Simulation summary

Crystal; Space group; Functional; Elastic constant C33 [GPa]; Elastic constant C44 [GPa]; Elastic constant C66 [GPa]; experiment
hP12-WB2; P63/mmc; B3LYP; 691; 217; 234; -
hcp Er; -; revPBE; 84.6; 27.8; 28.0; C33 84.7 GPa (hexagonal, single crystal, 298 K), C44 27.4 GPa (hexagonal, single crystal, 298 K)
CHf2Sn MAX phase; #194; LDA; 272; 111; 99.9; -
orthorhombic Ca2Fe2O5; #62; vdW-DF-cx; 200; 59.9; 57.3; -